| Formula | Case | Functional | Remark | Log10 of the rate constant of the reaction from the adsorbed state in s⁻¹ (250 °C) |
|---|---|---|---|---|
| amorphous SiO2 with 4.1 OH per nm² | reaction O-H* + HfCp2Cl2 → O-Hf(C5H5)Cl2* + CpH (HfCp2Cl2 = dichlorobis(cyclopentadienyl)hafnium) at a full inhibitor layer of bis(dimethylamino)dimethylsilane (bound by SiMe2(NMe2)2 + H* → SiC4H12N* + C2H7N; 2.1 per nm²), less one molecule per cell,, 1.45 nm² cell, gas at 10 Pa | transition-state theory on ωB97M-V//r2SCAN+rVV10 | not checked against measurements; one patch of a glass that a learned potential made; the reference layer relaxed to a lower form; the slab has a lower form; with estimated vibrations | -1.8 |